DFT results

With r2SCAN, harmonic, we obtain for TaW2B (Cmcm) a lowest optical phonon frequency ω$_{opt}$(Γ) in r2SCAN (< 0 if imaginary) of 93 cm-1, a r2SCAN wavenumber of the highest optical mode at Γ excluding the non-analytical term of 622 cm-1, a minimum r2SCAN phonon frequency at cell-doubling zone-boundary points (negative if imaginary) of 49 cm-1, a r2SCAN imaginary soft-mode frequency (most negative value, 0 if none) of 0 cm-1, a highest phonon frequency calculated with r2SCAN of 681 cm-1 and a phonon DOS centroid (r2SCAN) of 273 cm-1.

Calculations on Zn$_{4}$H$_{2}$SCl$_{4}$ (Cmc2$_{1}$) with r2SCAN, harmonic yield a lowest optical phonon frequency ω$_{opt}$(Γ) in r2SCAN (< 0 if imaginary) of 25 cm-1, a r2SCAN wavenumber of the highest optical mode at Γ excluding the non-analytical term of 1652 cm-1, a minimum r2SCAN phonon frequency at cell-doubling zone-boundary points (negative if imaginary) of 18 cm-1, a r2SCAN imaginary soft-mode frequency (most negative value, 0 if none) of 0 cm-1, a highest phonon frequency calculated with r2SCAN of 1655 cm-1 and a phonon DOS centroid (r2SCAN) of 332 cm-1.

With harmonic phonons (r2SCAN, with PBEsol+U's Born charges), we obtain for V$_{5}$O$_{4}$S (P6$_{3}$/mmc) a lowest optical phonon frequency ω$_{opt}$(Γ) in r2SCAN (< 0 if imaginary) of 65 cm-1, a r2SCAN wavenumber of the highest optical mode at Γ excluding the non-analytical term of 461 cm-1, a minimum r2SCAN phonon frequency at cell-doubling zone-boundary points (negative if imaginary) of 33 cm-1, a r2SCAN imaginary soft-mode frequency (most negative value, 0 if none) of 0 cm-1, a highest phonon frequency calculated with r2SCAN of 555 cm-1 and a phonon DOS centroid (r2SCAN) of 311 cm-1.

Calculations on gadolinium oxytelluride (I4/mmm) with harmonic phonons (r2SCAN, with PBEsol's Born charges) yield a lowest optical phonon frequency ω$_{opt}$(Γ) in r2SCAN (< 0 if imaginary) of 66 cm-1, a r2SCAN wavenumber of the highest optical mode at Γ excluding the non-analytical term of 491 cm-1, a minimum r2SCAN phonon frequency at cell-doubling zone-boundary points (negative if imaginary) of 20 cm-1, a r2SCAN imaginary soft-mode frequency (most negative value, 0 if none) of 0 cm-1, a highest phonon frequency calculated with r2SCAN of 573 cm-1 and a phonon DOS centroid (r2SCAN) of 234 cm-1.

Calculations on BeSiS3 (P42/mnm) with r2SCAN, harmonic yield a lowest optical phonon frequency ω$_{opt}$(Γ) in r2SCAN (< 0 if imaginary) of 70 cm-1, a r2SCAN wavenumber of the highest optical mode at Γ excluding the non-analytical term of 618 cm-1, a minimum r2SCAN phonon frequency at cell-doubling zone-boundary points (negative if imaginary) of 37 cm-1, a r2SCAN imaginary soft-mode frequency (most negative value, 0 if none) of 0 cm-1, a highest phonon frequency calculated with r2SCAN of 627 cm-1 and a phonon DOS centroid (r2SCAN) of 340 cm-1.

With r2SCAN, harmonic, we obtain for CaCuZn4 (P-6m2) (element: Zn) a lowest optical phonon frequency ω$_{opt}$(Γ) in r2SCAN (< 0 if imaginary) of 93 cm-1, a r2SCAN wavenumber of the highest optical mode at Γ excluding the non-analytical term of 234 cm-1, a minimum r2SCAN phonon frequency at cell-doubling zone-boundary points (negative if imaginary) of 50 cm-1, a r2SCAN imaginary soft-mode frequency (most negative value, 0 if none) of 0 cm-1, a highest phonon frequency calculated with r2SCAN of 260 cm-1 and a phonon DOS centroid (r2SCAN) of 140 cm-1.

Calculations on B$_{3}$AsSe$_{2}$ (R3m) with r2SCAN+rVV10, harmonic yield a lowest optical phonon frequency ω$_{opt}$(Γ) in r2SCAN (< 0 if imaginary) of 94 cm-1, a r2SCAN wavenumber of the highest optical mode at Γ excluding the non-analytical term of 976 cm-1, a minimum r2SCAN phonon frequency at cell-doubling zone-boundary points (negative if imaginary) of 16 cm-1, a r2SCAN imaginary soft-mode frequency (most negative value, 0 if none) of 0 cm-1, a highest phonon frequency calculated with r2SCAN of 978 cm-1 and a phonon DOS centroid (r2SCAN) of 416 cm-1.

With r2SCAN, harmonic, we obtain for LuTaN$_{2}$ (P6$_{3}$/mmc) a lowest optical phonon frequency ω$_{opt}$(Γ) in r2SCAN (< 0 if imaginary) of 87 cm-1, a r2SCAN wavenumber of the highest optical mode at Γ excluding the non-analytical term of 677 cm-1, a minimum r2SCAN phonon frequency at cell-doubling zone-boundary points (negative if imaginary) of 54 cm-1, a r2SCAN imaginary soft-mode frequency (most negative value, 0 if none) of 0 cm-1, a highest phonon frequency calculated with r2SCAN of 677 cm-1 and a phonon DOS centroid (r2SCAN) of 359 cm-1.

With r2SCAN, harmonic, we obtain for Rb$_{2}$KAg$_{9}$Au$_{6}$ (P6/mmm) a lowest optical phonon frequency ω$_{opt}$(Γ) in r2SCAN (< 0 if imaginary) of 41 cm-1, a r2SCAN wavenumber of the highest optical mode at Γ excluding the non-analytical term of 183 cm-1, a minimum r2SCAN phonon frequency at cell-doubling zone-boundary points (negative if imaginary) of 19 cm-1, a r2SCAN imaginary soft-mode frequency (most negative value, 0 if none) of 0 cm-1, a highest phonon frequency calculated with r2SCAN of 186 cm-1 and a phonon DOS centroid (r2SCAN) of 95 cm-1.

With r2SCAN, harmonic, we obtain for WO2 (P21) a lowest optical phonon frequency ω$_{opt}$(Γ) in r2SCAN (< 0 if imaginary) of 129 cm-1, a r2SCAN wavenumber of the highest optical mode at Γ excluding the non-analytical term of 826 cm-1, a minimum r2SCAN phonon frequency at cell-doubling zone-boundary points (negative if imaginary) of 78 cm-1, a r2SCAN imaginary soft-mode frequency (most negative value, 0 if none) of 0 cm-1, a highest phonon frequency calculated with r2SCAN of 849 cm-1 and a phonon DOS centroid (r2SCAN) of 408 cm-1.

Calculations on silicon ditelluride (P6$_{3}$/mmc) with r2SCAN+rVV10, harmonic yield a lowest optical phonon frequency ω$_{opt}$(Γ) in r2SCAN (< 0 if imaginary) of -76 cm-1, a r2SCAN wavenumber of the highest optical mode at Γ excluding the non-analytical term of 266 cm-1, a minimum r2SCAN phonon frequency at cell-doubling zone-boundary points (negative if imaginary) of -33 cm-1, an ω of the most imaginary phonon mode (vdW-corrected r2SCAN, negative, 0 if absent) of -76 cm-1 and a highest phonon frequency calculated with r2SCAN of 266 cm-1.

Calculations on VCoGa$_{2}$ (Pnma) with r2SCAN, harmonic yield a lowest optical phonon frequency ω$_{opt}$(Γ) in r2SCAN (< 0 if imaginary) of 61 cm-1, a r2SCAN wavenumber of the highest optical mode at Γ excluding the non-analytical term of 310 cm-1, a minimum r2SCAN phonon frequency at cell-doubling zone-boundary points (negative if imaginary) of 50 cm-1, a r2SCAN imaginary soft-mode frequency (most negative value, 0 if none) of 0 cm-1, a highest phonon frequency calculated with r2SCAN of 310 cm-1 and a phonon DOS centroid (r2SCAN) of 181 cm-1.

With r2SCAN, harmonic, we obtain for Tl$_{3}$In$_{3}$Se$_{2}$S$_{4}$ (C2/m) a lowest optical phonon frequency ω$_{opt}$(Γ) in r2SCAN (< 0 if imaginary) of 23 cm-1, a r2SCAN wavenumber of the highest optical mode at Γ excluding the non-analytical term of 268 cm-1, a minimum r2SCAN phonon frequency at cell-doubling zone-boundary points (negative if imaginary) of 21 cm-1, a r2SCAN imaginary soft-mode frequency (most negative value, 0 if none) of 0 cm-1, a highest phonon frequency calculated with r2SCAN of 269 cm-1 and a phonon DOS centroid (r2SCAN) of 126 cm-1.

Calculations on PdSi$_{12}$As$_{6}$ (R$\bar{3}$) (element: Pd) with r2SCAN, harmonic yield a lowest optical phonon frequency ω$_{opt}$(Γ) in r2SCAN (< 0 if imaginary) of 45 cm-1, a r2SCAN wavenumber of the highest optical mode at Γ excluding the non-analytical term of 526 cm-1, a minimum r2SCAN phonon frequency at cell-doubling zone-boundary points (negative if imaginary) of 21 cm-1, a r2SCAN imaginary soft-mode frequency (most negative value, 0 if none) of 0 cm-1, a highest phonon frequency calculated with r2SCAN of 526 cm-1 and a phonon DOS centroid (r2SCAN) of 264 cm-1.

Calculations on Zr2Nb2Zn (I4/mmm) with r2SCAN, harmonic yield a lowest optical phonon frequency ω$_{opt}$(Γ) in r2SCAN (< 0 if imaginary) of 97 cm-1, a r2SCAN wavenumber of the highest optical mode at Γ excluding the non-analytical term of 211 cm-1, a minimum r2SCAN phonon frequency at cell-doubling zone-boundary points (negative if imaginary) of 40 cm-1, a r2SCAN imaginary soft-mode frequency (most negative value, 0 if none) of 0 cm-1, a highest phonon frequency calculated with r2SCAN of 214 cm-1 and a phonon DOS centroid (r2SCAN) of 143 cm-1.

With r2SCAN, harmonic, we obtain for FeTiN$_{2}$ (R$\bar{3}$m) a lowest optical phonon frequency ω$_{opt}$(Γ) in r2SCAN (< 0 if imaginary) of 96 cm-1, a r2SCAN wavenumber of the highest optical mode at Γ excluding the non-analytical term of 634 cm-1, a minimum r2SCAN phonon frequency at cell-doubling zone-boundary points (negative if imaginary) of 96 cm-1, a r2SCAN imaginary soft-mode frequency (most negative value, 0 if none) of -46 cm-1 and a highest phonon frequency calculated with r2SCAN of 634 cm-1.